| Crystal | Symmetry | System | Theory | Remark | Result | measured |
|---|---|---|---|---|---|---|
| CeCu₂SiGe | I4mm | -0.8% biaxial strain in the (100) plane | GGA-PBEsol | - | lattice constant c 9.760 Å; density 7.585 g/cm³; mean distance to the nearest neighbour 2.506 Å; shortest distance from Cu to its first shell of neighbours 2.340 Å; longest distance from Cu to its first shell of neighbours 2.426 Å; strain normal to the (100) plane 0.516 % | - |
| GaB4N5 | R3m | +1% biaxial strain in the (10-10) plane | r²SCAN | - | lattice constant c 33.61 Å; density 4.319 g/cm³; mean distance to the nearest neighbour 1.579 Å; shortest distance from N to its first shell of neighbours 1.518 Å; longest distance from N to its first shell of neighbours 1.652 Å; strain normal to the (10-10) plane -0.367 % | - |
| 33R-carborundum | R3m | -0.5% uniaxial strain along [1-100] | GGA-PBE | - | lattice constant c 83.56 Å; density 3.182 g/cm³; mean distance to the nearest neighbour 1.890 Å; shortest distance from C to its first shell of neighbours 1.889 Å; longest distance from C to its first shell of neighbours 1.903 Å; mean transverse strain 0.072 % | unstrained SiC (33R, R3m): a = 3.08, c = 83.1 Å; unstrained SiC (trigonal): density = 3217 kg/m³, or 3.217 g/cm³ (293 K) |
| AlB₂N₂P | P6̄m2 | - | PBE+D3(BJ) | doubtful | lattice constant c 20.04 Å | - |
| tetragonal barium dioxide | - | +1.6% biaxial strain in the (100) plane | GGA-PBEsol | doubtful | lattice constant c 6.861 Å | unstrained BaO2 (I4/mmm): a = 3.807, c = 6.83 Å |
| Sn₂CGe | R3m | -1.5% biaxial strain in the (10-10) plane | GGA-PBE | - | lattice constant c 19.83 Å; density 5.941 g/cm³; mean distance to the nearest neighbour 2.335 Å; shortest distance from Ge to its first shell of neighbours 2.562 Å; longest distance from Ge to its first shell of neighbours 2.651 Å; strain normal to the (10-10) plane 1.224 % | - |
| Sn₂S₂SeTe | P3m1 | - | PBE+D3(BJ) | doubtful | lattice constant c 12.16 Å | - |
| Sr₂MnCoO₆ | P4/mmm | -0.8% biaxial strain in the (100) plane | DFT-LDA | - | lattice constant c 7.492 Å; density 6.188 g/cm³; mean distance to the nearest neighbour 2.004 Å; shortest distance from Mn to its first shell of neighbours 1.843 Å; longest distance from Mn to its first shell of neighbours 1.872 Å; strain normal to the (100) plane 0.763 % | - |